Computed values

When cubic KRbCrF₆ (space group F4̄3m) is calculated with PBEsol (remark: doubtful), the DOS near E_F (about ±0.4 eV) is 0.424 states/eV per atom and the spin polarization around the Fermi energy is 100 %.
We ran PBE on trigonal Sn₂GeSi₉ (space group P31m) (remark: doubtful: the gap is so narrow that the bands may be inverted) and found that its electron band mass is 0.30 m_0.